First-principles data

## β-silicon carbide, C-site Li (Li_C), defect charge +1, 2S = 2, off-center Li (vacancy-interstitial-like geometry), n_def = 1×10²⁰ cm⁻³, phonon-carrier scattering not included
PBEsol (partly with r²SCAN force constants) + T-matrix and Boltzmann transport results
remark: the same calculation in r2SCAN missed its lab check on dopants that give free carriers; leaves out scattering by the defect's spin or reorientation; from a small supercell, whose images affect the defect strongly; rough, as an atom is too loosely held to be harmonic; sensitive to a small gap between the defect's levels
mean phonon-defect scattering rate at 2 THz (mass perturbation only): 0.0024 ns⁻¹
mean phonon-defect scattering rate at 3 THz (mass perturbation only): 0.012 ns⁻¹
mean phonon-defect scattering rate at 4 THz (mass perturbation only): 0.041 ns⁻¹
mean phonon-defect scattering rate at 6 THz (mass perturbation only): 0.23 ns⁻¹
mean phonon-defect scattering rate at 8 THz (mass perturbation only): 0.99 ns⁻¹
mean phonon-defect scattering rate at 12 THz (mass perturbation only): 1.2 ns⁻¹

## ZnInGaO4 (space group R3m), Ag on Ga's site, ordered model, neutral, 1e20 defects/cm³
HSE06 (partly with r²SCAN force constants) + T-matrix and Boltzmann transport results
remark: the same calculation in r2SCAN missed its lab check; the real, disordered material conducts heat much less well
mean phonon-defect scattering rate at 0.5 THz (mass perturbation only): 0.0017 ns⁻¹
mean phonon-defect scattering rate at 1 THz (mass perturbation only): 0.028 ns⁻¹
mean phonon-defect scattering rate at 1.5 THz (mass perturbation only): 0.17 ns⁻¹
mean phonon-defect scattering rate at 2 THz (mass perturbation only): 0.49 ns⁻¹
mean phonon-defect scattering rate at 3 THz (mass perturbation only): 0.90 ns⁻¹
mean phonon-defect scattering rate at 4 THz (mass perturbation only): 12 ns⁻¹